DFT results

clean Cu(111) surface, reaction Ru(tmm)(CO)3 → Ru(tmm)(CO)2* + CO* (Ru(tmm)(CO)3 = tricarbonyl(trimethylenemethane)ruthenium) at a full inhibitor layer of pivalic acid (bound by tBuCOOH → C5H9O2* + ½ H2; 3.4 per nm²), less one molecule per cell,, 1.48 nm² cell, gas at 10 Pa
functional: transition-state theory on r2SCAN+rVV10
remark: not checked against measurements; an unconfirmed saddle; the inhibitors move aside, over an unknown barrier; the product can fall back, so it assumes a further step that takes 1 s; with estimated vibrations
common logarithm of the net per-site reaction rate in s⁻¹ at 150 °C, competition from other reactions ignored: 0.9
common logarithm of the net per-site reaction rate in s⁻¹ at 250 °C, competition from other reactions ignored: -1.1
common logarithm of the net per-site reaction rate in s⁻¹ at 350 °C, competition from other reactions ignored: -3.0

(0001)-oriented Ru with a (2×2) superstructure of hcp-bound O (one O per four surface Ru atoms), reaction MoOCl4 → MoOCl3* + Cl*, 1.01 nm² cell, gas at 10 Pa
functional: transition-state theory on r2SCAN+rVV10
remark: this method missed its lab check on sticking probabilities; an upper limit; no saddle was found
common logarithm of the net per-site reaction rate in s⁻¹ at 150 °C, competition from other reactions ignored: 4.2
common logarithm of the net per-site reaction rate in s⁻¹ at 250 °C, competition from other reactions ignored: 4.2
common logarithm of the net per-site reaction rate in s⁻¹ at 350 °C, competition from other reactions ignored: 4.1
common logarithm of the net per-site reaction rate in s⁻¹ at 450 °C, competition from other reactions ignored: 4.1

a-SiO₂ with an OH site density of 4.1 sites/nm², reaction O-H* + MoO2Cl2 → O-MoO2Cl* + HCl at a full inhibitor layer of trimethoxy(phenyl)silane (bound by SiPh(OMe)3 + H* → SiC8H11O2* + CH4O; 2.1 per nm²), less one molecule per cell,, 1.45 nm² cell, gas at 10 Pa
functional: transition-state theory on ωB97M-V//r2SCAN+rVV10
remark: not checked against measurements; one patch of a glass that a learned potential made; the reference layer relaxed to a lower form; the slab has a lower form; with estimated vibrations
common logarithm of the net per-site reaction rate in s⁻¹ at 250 °C, competition from other reactions ignored: 0.9
common logarithm of the net per-site reaction rate in s⁻¹ at 400 °C, competition from other reactions ignored: 0.6
common logarithm of the net per-site reaction rate in s⁻¹ at 550 °C, competition from other reactions ignored: 0.4

a-Si₃N₄ slab terminated by NH₂ (4.3 nm⁻²) and NH (4.3 nm⁻²), reaction toluidine → C7H8N* + H* (by N-H scission, opening one of the surface's Si-N bonds; toluidine = p-toluidine), 1.16 nm² cell, gas at 10 Pa
functional: transition-state theory on HSE06-D3(BJ)//r2SCAN+rVV10
remark: r2SCAN+rVV10 missed its lab check on sticking probabilities; its edge-sharing tetrahedra may be unusually reactive; one patch of a glass that a learned potential made; the slab has a lower form
common logarithm of the net per-site reaction rate in s⁻¹ at 150 °C, competition from other reactions ignored: -9.6
common logarithm of the net per-site reaction rate in s⁻¹ at 250 °C, competition from other reactions ignored: -8.1
common logarithm of the net per-site reaction rate in s⁻¹ at 350 °C, competition from other reactions ignored: -7.1
common logarithm of the net per-site reaction rate in s⁻¹ at 450 °C, competition from other reactions ignored: -6.4

clean W(110) surface, reaction [C6H5N]H* + Mo(NMe2)4 → [C6H5N]Mo(NMe2)3* + HNMe2 (Mo(NMe2)4 = tetrakis(dimethylamido)molybdenum) at a full inhibitor layer of aniline (bound by aniline → C6H6N* + ½ H2; 2.0 per nm²), 1.48 nm² cell, gas at 10 Pa
functional: transition-state theory on r2SCAN+rVV10
remark: not checked against measurements; with estimated vibrations
common logarithm of the net per-site reaction rate in s⁻¹ at 150 °C, competition from other reactions ignored: -6.0
common logarithm of the net per-site reaction rate in s⁻¹ at 250 °C, competition from other reactions ignored: -6.1
common logarithm of the net per-site reaction rate in s⁻¹ at 350 °C, competition from other reactions ignored: -6.0

amorphous Al2O3 with 7.2 OH per nm², reaction O-H* + InMe3 → O-InMe2* + CH4 (InMe3 = trimethylindium), 1.11 nm² cell, gas at 10 Pa
functional: transition-state theory on HSE06-D3(BJ)//r2SCAN+rVV10
remark: r2SCAN+rVV10 missed its lab check on sticking probabilities; includes a surface proton's move; one patch of a glass that a learned potential made; the slab has a lower form; with estimated vibrations
common logarithm of the net per-site reaction rate in s⁻¹ at 150 °C, competition from other reactions ignored: 4.3
common logarithm of the net per-site reaction rate in s⁻¹ at 250 °C, competition from other reactions ignored: 4.3
common logarithm of the net per-site reaction rate in s⁻¹ at 350 °C, competition from other reactions ignored: 4.2
common logarithm of the net per-site reaction rate in s⁻¹ at 450 °C, competition from other reactions ignored: 4.1

a-Ta₂O₅ with an OH site density of 4.7 sites/nm², reaction [C4H9O3P]H* + HfCl4 → [C4H9O3P]HfCl3* + HCl at a full inhibitor layer of butylphosphonic acid (bound by BuPO3H2 + OH* → PC4H10O3* + H2O; 4.7 per nm²), less one molecule per cell,, 1.27 nm² cell, gas at 10 Pa
functional: transition-state theory on ωB97M-V//r2SCAN+rVV10
remark: not checked against measurements; a chelated product may be lower; from a constrained structure, not a true saddle; one patch of a glass that a learned potential made; the products lie above the transition state; the reference layer relaxed to a lower form; the slab has a lower form; with estimated vibrations
common logarithm of the net per-site reaction rate in s⁻¹ at 150 °C, competition from other reactions ignored: -0.1
common logarithm of the net per-site reaction rate in s⁻¹ at 250 °C, competition from other reactions ignored: 2.8
common logarithm of the net per-site reaction rate in s⁻¹ at 350 °C, competition from other reactions ignored: 4.0

clean Mo(110) surface, reaction Mo(PhEt)2 → C16H19Mo* + H* (by C-H scission; Mo(PhEt)2 = bis(ethylbenzene)molybdenum) at a full inhibitor layer of aniline (bound by aniline → C6H6N* + ½ H2; 2.6 per nm²), 1.54 nm² cell, gas at 10 Pa
functional: transition-state theory on rev-vdW-DF2//r2SCAN+rVV10
remark: not checked against measurements; a by-product's leaving isn't counted; a spectator ligand has slipped on or left its metal; a structure isn't fully relaxed; an unconfirmed saddle; other bonds change too; the inhibitors move aside, over an unknown barrier; with estimated vibrations
common logarithm of the net per-site reaction rate in s⁻¹ at 150 °C, competition from other reactions ignored: -22.8
common logarithm of the net per-site reaction rate in s⁻¹ at 250 °C, competition from other reactions ignored: -18.9
common logarithm of the net per-site reaction rate in s⁻¹ at 350 °C, competition from other reactions ignored: -16.1

a-HfO₂ with an OH site density of 6.7 sites/nm², reaction O-H* + HfCp2Me2 → O-Hf(C5H5)Me2* + CpH (HfCp2Me2 = bis(cyclopentadienyl)dimethylhafnium) at a full inhibitor layer of butanethiol (bound by BuSH + OH* → C4H9S* + H2O; 3.3 per nm²), less one molecule per cell,, 1.19 nm² cell, gas at 10 Pa
functional: transition-state theory on HSE06-D3(BJ)//r2SCAN+rVV10
remark: not checked against measurements; one patch of a glass that a learned potential made; with estimated vibrations
common logarithm of the net per-site reaction rate in s⁻¹ at 150 °C, competition from other reactions ignored: -7.0
common logarithm of the net per-site reaction rate in s⁻¹ at 250 °C, competition from other reactions ignored: -6.2
common logarithm of the net per-site reaction rate in s⁻¹ at 350 °C, competition from other reactions ignored: -5.6

clean TiN(100), reaction benzaldehyde → C7H5O* + H* (by C-H scission, with the H going to the surface's N), 1.16 nm² cell, gas at 10 Pa
functional: transition-state theory on r2SCAN+rVV10
remark: this method missed its lab check on sticking probabilities; the product can fall back, so it assumes a further step that takes 1 s; with estimated vibrations
common logarithm of the net per-site reaction rate in s⁻¹ at 150 °C, competition from other reactions ignored: -24.7
common logarithm of the net per-site reaction rate in s⁻¹ at 250 °C, competition from other reactions ignored: -20.0
common logarithm of the net per-site reaction rate in s⁻¹ at 350 °C, competition from other reactions ignored: -16.8
common logarithm of the net per-site reaction rate in s⁻¹ at 450 °C, competition from other reactions ignored: -14.5

clean Co(0001) surface, reaction [C2H3O2]* + Ru(EtCp)2 → EtCp* + [C2H3O2]Ru(EtCp)* (Ru(EtCp)2 = bis(ethylcyclopentadienyl)ruthenium) at a full inhibitor layer of acetic acid (bound by AcOH → C2H3O2* + ½ H2; 6.8 per nm²), 1.47 nm² cell, gas at 10 Pa
functional: transition-state theory on rev-vdW-DF2//r2SCAN+rVV10
remark: not checked against measurements; a surface atom is drawn up, over an unknown barrier; from a constrained structure, not a true saddle; the final products' energy is unknown; with estimated vibrations
common logarithm of the net per-site reaction rate in s⁻¹ at 150 °C, competition from other reactions ignored: -71.4
common logarithm of the net per-site reaction rate in s⁻¹ at 250 °C, competition from other reactions ignored: -58.0
common logarithm of the net per-site reaction rate in s⁻¹ at 350 °C, competition from other reactions ignored: -48.9

amorphous MoO₃ surface bearing 4.1 OH groups per square nanometer, a model of the native oxide on Mo metal, reaction O-H* + MoOCl4 → O-MoCl4(OH)*, 1.46 nm² cell, gas at 10 Pa
functional: transition-state theory on r2SCAN+rVV10
remark: this method missed its lab check on sticking probabilities; an upper limit; from a constrained structure, not a true saddle; one patch of a glass that a learned potential made; the product can fall back, so it assumes a further step that takes 1 s; with estimated vibrations
common logarithm of the net per-site reaction rate in s⁻¹ at 150 °C, competition from other reactions ignored: -14.0
common logarithm of the net per-site reaction rate in s⁻¹ at 250 °C, competition from other reactions ignored: -14.0
common logarithm of the net per-site reaction rate in s⁻¹ at 350 °C, competition from other reactions ignored: -13.9
common logarithm of the net per-site reaction rate in s⁻¹ at 450 °C, competition from other reactions ignored: -13.9

Cu₂O(100) with a bridging OH density of 5.6 nm⁻², as a model of the native oxide on Cu, reaction [C6H6N]* + Hf(NMe2)4 → NMe2* + [C6H6N]Hf(NMe2)3 (Hf(NMe2)4 = tetrakis(dimethylamido)hafnium) at a full inhibitor layer of aniline (bound by aniline + OH* → C6H6N* + H2O; 4.2 per nm²), less one molecule per cell,, 1.43 nm² cell, gas at 10 Pa
functional: transition-state theory on HSE06-D3(BJ)//r2SCAN+rVV10
remark: not checked against measurements; a higher saddle may lie on the way; an unconfirmed saddle; in the adsorbed product the ligand only bridges to the surface; the separated products may be too high; with estimated vibrations
common logarithm of the net per-site reaction rate in s⁻¹ at 150 °C, competition from other reactions ignored: -30.2
common logarithm of the net per-site reaction rate in s⁻¹ at 250 °C, competition from other reactions ignored: -25.7
common logarithm of the net per-site reaction rate in s⁻¹ at 350 °C, competition from other reactions ignored: -22.6

model native oxide of W: a-WO₃, 4.1 OH nm⁻², reaction HfCp2Cl2 → Hf(C5H5)2Cl* + Cl* (HfCp2Cl2 = dichlorobis(cyclopentadienyl)hafnium), 1.46 nm² cell, gas at 10 Pa
functional: transition-state theory on optB88-vdW//r2SCAN+rVV10
remark: r2SCAN+rVV10 missed its lab check on sticking probabilities; a lower path may exist; one patch of a glass that a learned potential made; the product can fall back, so it assumes a further step that takes 1 s; with estimated vibrations
common logarithm of the net per-site reaction rate in s⁻¹ at 150 °C, competition from other reactions ignored: -1.3
common logarithm of the net per-site reaction rate in s⁻¹ at 250 °C, competition from other reactions ignored: -4.0
common logarithm of the net per-site reaction rate in s⁻¹ at 350 °C, competition from other reactions ignored: -5.8
common logarithm of the net per-site reaction rate in s⁻¹ at 450 °C, competition from other reactions ignored: -7.1

bare (100)-oriented Si₀.₅Ge₀.₅ surface reconstructed into a p(2×2) pattern of tilted dimers, reaction SiH3Me → SiH2Me* + H* (SiH3Me = methylsilane), 1.22 nm² cell, gas at 10 Pa
functional: transition-state theory on r2SCAN+rVV10
remark: this method missed its lab check on sticking probabilities; a lower path may exist; one random arrangement of the alloy; the product can fall back, so it assumes a further step that takes 1 s
common logarithm of the net per-site reaction rate in s⁻¹ at 150 °C, competition from other reactions ignored: 2.9
common logarithm of the net per-site reaction rate in s⁻¹ at 250 °C, competition from other reactions ignored: 2.6
common logarithm of the net per-site reaction rate in s⁻¹ at 350 °C, competition from other reactions ignored: 2.4
common logarithm of the net per-site reaction rate in s⁻¹ at 450 °C, competition from other reactions ignored: 1.6

hydroxylated monoclinic ZrO₂(1̄11) facet bearing 4.5 bridging OH groups per square nanometer, reaction O-H* + Ru(EtCp)2 → O-Ru(EtCp)* + EtCpH (Ru(EtCp)2 = bis(ethylcyclopentadienyl)ruthenium) at a full inhibitor layer of acetic acid (bound by AcOH + OH* → C2H3O2* + H2O; 4.5 per nm²), less one molecule per cell,, 1.33 nm² cell, gas at 10 Pa
functional: transition-state theory on r2SCAN+rVV10
remark: not checked against measurements; with estimated vibrations
common logarithm of the net per-site reaction rate in s⁻¹ at 150 °C, competition from other reactions ignored: -25.1
common logarithm of the net per-site reaction rate in s⁻¹ at 250 °C, competition from other reactions ignored: -20.7
common logarithm of the net per-site reaction rate in s⁻¹ at 350 °C, competition from other reactions ignored: -17.6

clean Pt(111) surface, reaction HfI4 → HfI3* + I*, 1.07 nm² cell, gas at 10 Pa
functional: transition-state theory on optB88-vdW//r2SCAN+rVV10
remark: r2SCAN+rVV10 missed its lab check on sticking probabilities; its electronic state is in doubt; the product can fall back, so it assumes a further step that takes 1 s
common logarithm of the net per-site reaction rate in s⁻¹ at 150 °C, competition from other reactions ignored: 2.8
common logarithm of the net per-site reaction rate in s⁻¹ at 250 °C, competition from other reactions ignored: 2.3
common logarithm of the net per-site reaction rate in s⁻¹ at 350 °C, competition from other reactions ignored: 1.8
common logarithm of the net per-site reaction rate in s⁻¹ at 450 °C, competition from other reactions ignored: 1.6

a-TiO₂ with an OH site density of 4.1 sites/nm², reaction O-H* + Hf(NMe2)4 → O-Hf(NMe2)3* + HNMe2 (Hf(NMe2)4 = tetrakis(dimethylamido)hafnium) at a full inhibitor layer of butanethiol (bound by BuSH + OH* → C4H9S* + H2O; 2.7 per nm²), 1.46 nm² cell, gas at 10 Pa
functional: transition-state theory on HSE06-D3(BJ)//r2SCAN+rVV10
remark: not checked against measurements; a lower path may exist; a surface atom is drawn up, over an unknown barrier; from a constrained structure, not a true saddle; one patch of a glass that a learned potential made; the top may be a constrained point on the way into the layer; with estimated vibrations
common logarithm of the net per-site reaction rate in s⁻¹ at 150 °C, competition from other reactions ignored: -3.2
common logarithm of the net per-site reaction rate in s⁻¹ at 250 °C, competition from other reactions ignored: -1.0
common logarithm of the net per-site reaction rate in s⁻¹ at 350 °C, competition from other reactions ignored: -1.8